Computed values

Q: What does rev-vdW-DF2 give for RhOCp adsorbed on Rh(100) (remark: a bond is so stretched that an adsorbate may be little more than its pieces)?
A: The intra-adsorbate Rh–O bond length is 1.85 Å.